First-principles data

Compound	Case	Theory	Shortest distance from the molecule's I to an inhibitor's H [angstrom]	Vertical position of the precursor's Ti atom relative to the topmost non-hydrogen atom of the unperturbed layer, positive above [angstrom]	Bader charge of the adsorbate [e]
clean (111) surface of copper	TiI4 adsorbed on a full inhibitor layer of aniline (bound by aniline → C6H6N* + ½ H2; 5.4 per nm²), slab cell with a surface area of 1.48 nm²	r2SCAN+rVV10	3.18	4.2	-0.16